Computed values

Compound & Symmetry & Method & Formation energy per atom [eV per atom] \\
\hline
Zr$_2$Co$_2$Ge$_2$C & No. 12 & DFT-r2SCAN & -0.6 \\
HfNb$_3$Ga$_2$C$_2$ & No. 156 & DFT-r2SCAN & -0.7 \\
Ba$_2$AgIn & No. 11 & DFT-r2SCAN & -0.4 \\
Bi(TeO$_3$)F & No. 11 & DFT-r2SCAN & -1.5 \\